Formula, Symmetry, Functional, Bulk modulus [GPa]
HfTl2Ga, "Fmmm, orthorhombic", PET-MAD-S 1.6 (machine-learned potential), 75